Computed values

[GGA-PBEsol] a-SiO2 with 4.1 surface OH sites per nm², band of the Si-O stretch of OH bonded to Si (mixed with the bend of OH bonded to Si; motion of the slab's own bonds; the higher in wavenumber of 2 such; one mode per cell) at the reacting site before the step O-H* + Si(nPr)(OMe)3 → O-Si(OMe)3* + C3H8, 1.5 nm² cell (remark: one small patch, and a learned potential made the glass): d_avg of the bonds involved in the stretching mode = 1.602 angstrom
[rev-vdW-DF2] amorphous InGaZnO4 with 6.9 OH per nm², band of the O-H stretch of OH bonded to Ga and In (mixed with the O-H stretch of OH bonded to two Zn; one mode per cell) at the reacting site after the step O-H* + O-SiH3* → (O)2SiH2* + H2 (earlier: SiH3(NiPr2) binds at O-H and loses NiPr2 as HNiPr2), 1.2 nm² cell (remark: one small patch, and a learned potential made the glass; the product may have lower forms): d_avg of the bonds involved in the stretching mode = 0.976 angstrom